First-principles data

When the band of the Si-O stretch of OH bonded to Si (mixed with the bend of OH bonded to Si; motion of the slab's own bonds; 5 modes per cell) at the reacting site before the step O-H* + SiH3(NiPr2) → O-SiH3* + HNiPr2 on α-cristobalite SiO2(101) with 4.9 single silanols per nm² (1.6 nm² cell) is calculated with GGA-PBEsol (remark: not checked against measurements; rough, from few k-points), the absolute IR intensity A per cell (E ∥ surface, both directions summed) is 610 km/mol.
We ran GGA-PBEsol on the band of the skeletal bend at Mo bonded to three N and Si (mixed with the skeletal bend at C bonded to three C and N; the higher in wavenumber of 2 such; 2 modes per cell) at the reacting site after the step Si-H* + Mo(NtBu)2(NMe2)2 → Si-Mo(NtBu)2(NMe2)* + HNMe2 on Si(100)-(2×1):H with one H bonded to each Si of every dimer (1.2 nm² cell) (remark: not checked against measurements; the product may have lower forms) and found that its surface-normal component of the infrared intensity per cell is 0.2 km/mol.
When the band of the bend of NH bonded to Hf and two Si (the lower in wavenumber of 2 such; one mode per cell) at the reacting site after the step N-H* + Hf(NMe2)4 → N-Hf(NMe2)3* + HNMe2 on a-Si3N4 surface model with NH2 and NH terminations (areal densities of 4.3 and 4.3 nm⁻², respectively) (1.2 nm² cell) is calculated with rev-vdW-DF2 (remark: not checked against measurements; one small patch, and a learned potential made the glass; the product may have lower forms), the surface-normal component of the infrared intensity per cell is 71 km/mol.
When the band of the rock of CH2 bonded to Al and C (mixed with the Al-O stretch of OH bonded to Al and Hf; bend of OH bonded to Al and Hf; the higher in wavenumber of 2 such; one mode per cell) at the reacting site after the step O-H* + AlEt3 → O-AlEt2* + C2H6 on HfO2(-111) (monoclinic, hydroxylated, terminal OH 2.3/nm², bridging OH 2.3/nm²) (1.3 nm² cell) is calculated with r²SCAN+rVV10 (remark: not checked against measurements; the product may have lower forms), the surface-normal component of the infrared intensity per cell is 45 km/mol.